DFT results

[r2SCAN] Ni4CuAl2 (P2_1/m): ΔE_f = -0.37 eV/atom